| crystal | symmetry | case | method | result |
|---|---|---|---|---|
| Ba24ZnV7O40 | I-4m2 | - | r2SCAN+U | formation enthalpy -2.9 eV per atom |
| NbIrGe | Pnma | temperature: 1600 | PET-MAD | difference between the highest and lowest coefficients of linear thermal expansion along the lattice axes over 300–1600 K, from molecular dynamics with a universal machine-learning interatomic potential 11.8 ppm/°C |
| Co4RuAl | C2/m | (20-1)-oriented surface | DFT (r2SCAN) | E_surf 2.3 J/m^2 |
| KBiTe2 | R-3m | - | hybrid DFT (HSE06) | computed bandgap 1.6 eV |